We ran LAK on r2SCAN geometries on an O atom (bonded to 1 In and 2 Zn; to 1 In, 2 Ga and 1 Zn without the defect; 2.81 Å from the defect) at an O vacancy (charge 0; the missing O was bonded to 2 In and 2 Zn; nearest metals In at 2.1 Å, In at 2.1 Å, Zn at 2.5 Å, Zn at 2.6 Å and Ga at 3.7 Å) in low-density amorphous InGaZnO4 (5.24 g/cm³) (remark: such values missed their lab check; a learned potential made the glass; includes a lasting rearrangement of the glass) and found that its ¹⁷O quadrupole coupling constant (C_Q) is 4.01 MHz.